Compound & Space group & Theory & Result \\
\hline
HfTi2Ni2Pd2As4 & Pm, #6 & DFT (r2SCAN) & volume 16.0 Å³ per atom \\
C16H14CdO7 & P-1, #2 & r²SCAN+rVV10 & shear modulus 12.9 GPa; Young's modulus (Y) 33.5 GPa; Poisson's ratio 0.30; crystal density 2.11 g/cm3; bulk modulus of elasticity 19.7 GPa; universal anisotropic index 6.5 \\
Ba5SrZn6 & Cmmm, #65 & DFT (r2SCAN) & minimum Sr–Zn interatomic distance 3.43 Å; minimum Ba–Zn interatomic distance 3.46 Å \\
Sc2Ni12P7 & P-6, #174 & DFT (r2SCAN) & E_form -0.80 eV/atom \\
AcTcPO & P4/nmm, #129 & DFT (r2SCAN) & m(Tc) 0.26 μ_B \\
La2Pd4Pt2P & I4/mmm & DFT (r2SCAN) & E_form -0.94 eV/atom \\
Ca2Cu2Ag & P4/mbm, #127 & DFT (r2SCAN) & reflectance at 450 nm 55 %; reflectance at 550 nm 71 %; reflectance at 633 nm 70 %; reflectance at 650 nm 72 % \\
ammonium metaarsenite (NH4AsO2) & P2_1/c, #14 & hybrid DFT (HSE06) & calculated smallest valence-to-conduction band separation at the same k-point 5.16 eV; calculated Eg (with SOC) 4.89 eV \\
Ag15In4Sn & P4/mmm, #123 & DFT (r2SCAN) & Ag 4d electron count per atom (filled states) 9.8; centre of gravity of the occupied Ag 4d states with respect to the Fermi energy -5.09 eV; In 5s electron count per atom (filled states) 1.4; centre of gravity of the occupied In 5s states with respect to the Fermi energy -5.97 eV; In 5p electron count per atom (filled states) 2.6; centre of gravity of the occupied In 5p states with respect to the Fermi energy -3.36 eV \\
Ca8Al3 & P-1, #2 & DFT (r2SCAN) & fractional change in magnetic moment per fractional change in volume -0.10; bulk modulus of elasticity 27.8 GPa \\
RbVCl3 & P6_3/mmc, #194 & hybrid DFT (HSE06) & calculated smallest valence-to-conduction band separation at the same k-point 4.41 eV \\
NpHfN2Te & P2_1/m, #11 & hybrid DFT (HSE06) & calculated bandgap energy 1.51 eV \\
CrNi9Zn2 & P4/mmm & DFT (r2SCAN) & width of the hyperbolic region 0.00 eV; ⟨ε2^inter⟩ (800–2500 nm) 68 \\
Hg2NbCl5 & I4mm, #107 & hybrid DFT (HSE06) & size of the largest magnetic moment inside any niobium atomic sphere 0.33 μ_B \\
Sc4Pt7Si2 & Pbam, #55 & DFT (r2SCAN) & bulk modulus B 178 GPa \\
TaNb6Rh & Amm2 & DFT (r2SCAN) & real part of the dielectric function at 633 nm -9.5; imaginary permittivity ε″ at 633 nm 30 \\
HfTi2Te4 & C2/m, #12 & r²SCAN+rVV10 & Vzz at the Hf nucleus -20.1 ×10²¹ V/m²; EFG asymmetry parameter η at the Hf site 0.76; absolute value of the nuclear quadrupole coupling constant of hafnium 1639 MHz; Hf NQR frequency ν_NQR (highest line) 330 MHz; Vzz at the Ti nucleus -2.84 ×10²¹ V/m²; EFG asymmetry parameter η at the Ti site 0.42 \\
Y2MgCo2 & Cmmm, #65 & DFT (r2SCAN) & density of electronic states at εF 0.65 per eV per atom \\
La4Ni2Au5 & P2/m, #10 & DFT (r2SCAN) & ħω_p 3.25 eV; vF,rms 3.68 ×10⁵ m/s; λ × ρ0 18.3 ×10⁻¹⁶ Ω m²; smallest intraband plasma frequency 2.95 eV; maximum plasma energy ħω_p 3.63 eV; resistivity–mean free path product along the best axis 15.1 ×10⁻¹⁶ Ω m² \\
NiCu6Zn5 & Immm, #71 & DFT (r2SCAN) & interband ε2 at 0.5 eV 94; interband ε2 at 0.75 eV 41; interband ε2 at 1 eV 22; interband ε2 at 1.25 eV 14; interband ε2 at 1.5 eV 15; interband ε2 at 2 eV 8.9 \\
C14H8Cl4N2OS & P-1, #2 & r²SCAN+rVV10 & minimum C–Cl interatomic distance 1.72 Å \\
Ca2AgO2(AsO4) & Cmc2_1, #36 & DFT (r2SCAN) & density-of-states mass of conduction electrons 9.6 mₑ; NC (300 K) 7.4e+20 per cm³; spacing of the two lowest CBs 0.00 eV; effective mass of holes 3.5 mₑ; mh* (DOS) 3.0 mₑ; effective density of states at the valence band edge at 300 K 1.3e+20 per cm³ \\
Cu4AuZn5 & P4/mmm & DFT (r2SCAN) & E_form -0.13 eV/atom \\
Ca2VO3(AsO4) & Cm & DFT (r2SCAN) & absolute value of the nuclear quadrupole coupling constant of vanadium 5.90 MHz; V NQR frequency ν_NQR (highest line) 1.25 MHz; Vzz at the As nucleus 12.5 ×10²¹ V/m²; EFG asymmetry parameter η at the As site 0.09; absolute value of the nuclear quadrupole coupling constant of arsenic 93.9 MHz; As NQR frequency ν_NQR (highest line) 47.0 MHz \\
Ba4RhAu & P2_1/c, #14 & DFT (r2SCAN) & E_form -0.42 eV/atom \\
C4H14N2O10S2V & P-1, #2 & r²SCAN+U+rVV10 & calculated bandgap energy 2.57 eV \\
Tl2NiO4 & Ima2, #46 & r²SCAN+U & hole eff. mass (c direction) 1.2 mₑ; hole eff. mass (a direction) 6.6 mₑ; mh* along b 36 mₑ \\
VFe2Ir & P4/mmm & DFT (r2SCAN) & m(V) -1.64 μ_B; m(Fe) 2.71 μ_B; m(Ir) 0.33 μ_B \\
La2Co2O7 & I-4, #82 & r²SCAN+U & E_form -2.13 eV/atom \\
NiPdZn6 & P4/mmm, #123 & DFT (r2SCAN) & reflection dip wavelength λ_dip 630 nm; R_min at the reflectivity dip 49 % \\
Ca2PdZn3 & R-3m & DFT (r2SCAN) & width of the hyperbolic region 0.00 eV; ⟨ε2^inter⟩ (800–2500 nm) 33 \\
MnPd2Cu & Fm-3m, #225 & DFT (r2SCAN) & saturation magnetisation μ_0M_s 0.96 T; spin polarisation P(EF) -10 % \\